Simulation summary

According to GGA-PBEsol, SmSc2O4Cl (P4/mmm) has a computed band gap of 0.00 eV.

According to r²SCAN, spinel ZnGa2O4 has a computed smallest direct gap of 3.361 eV.

At the r2SCAN+SOC level, Ti2TaC (P63/mmc) (at 20 GPa) shows a density of states within about 0.2 eV of the Fermi level of 0.791 states/eV per atom.

According to RPA@r2SCAN, TlAuSe (Cmcm) has an energy of formation of -0.25 eV per atom.

At the HISS+SOC level, CdS (P3m1) shows a computed smallest direct gap of 2.590 eV and a hole mass (harmonic mean over directions) of 0.465 m_e. In the lab, CdS (P63mc) shows a hole mass of 0.8 m_e (density-of-states). In the lab, CdS (greenockite, P63mc) shows a band gap of 2.4 eV.

According to PBEsol+D3, β-Sn (+2.4% uniaxial deformation along [001]) has a density of states within about 0.2 eV of the Fermi level of 0.487 states/eV per atom and a mean Fermi velocity of 12.17 10⁵ m/s.

At the HSE06 level, SrCu (P63/mmc) shows an elastic constant C33 of 32.58 GPa, an elastic constant C44 of 7.18 GPa, a Poisson's ratio (Hill average) of 0.294, a longitudinal speed of sound in a polycrystal of 3.082 km/s, a transverse speed of sound in a polycrystal of 1.666 km/s and an elastic Debye temperature of 173.9 K.

According to GGA-PBEsol, MoRu2Zn (Fm-3m) has an energy of formation of -0.05 eV per atom.

At the mTASK level, Rb2NiCl5 (I4mm) shows a largest spin moment on one atom of 0.926 μB.

According to OFR2, CdSnSTe (Cm) has a computed band gap of 0.00 eV.

According to PET-OMat-S (machine-learned potential), ErAuAg4 (F-43m) (remark: not the ground state) has a lowest optical phonon at the zone centre (negative if imaginary) of 11.24 cm⁻¹.

According to MACE-MPA-0 (machine-learned potential), Sc2GeS4 (C2/m) has an energy of formation of -1.40 eV per atom.

According to GGA-PBEsol, CoPSe (P21/c) (remark: without LO-TO splitting) has a top optical phonon of 430 cm⁻¹.

According to EAM (force field), TiPdAu6 (C2/m) has a volume of 16.9 Å³ per atom.

At the LDA level, PtCo4Al5 (P4/m) shows a net moment of 0.10 μB per atom.

At the HISS level, Co2SiGe (P21) shows a volume of 10.8 Å³ per atom.